First-principles data

## SrCa₄Ag₂ (space group P2₁/m, No. 11), neutral Ag-site vacancy (next to 6 Ca and 3 Sr), 28 atoms per supercell, pure elements as reference
DFT-PBEsol results
defect formation enthalpy ΔHf: 1.0 eV

## Fe₂Ir (space group Cmcm, No. 63), (001) surface, 4.0 Å thin film
PBEsol+DMFT results
remark: not the ground state
calculated band gap Eg: 0.0 eV